r²SCAN predicts that Li₂NbSe₂ (P-4m2) ((001)-plane biaxial strain: +0.8%) has an electronic DOS in a window of about ±0.2 eV centered on the Fermi energy of 0.702 states/eV per atom, an E_strain of 0.294 meV/atom and a mean biaxial stress (tension positive) of 0.446 GPa.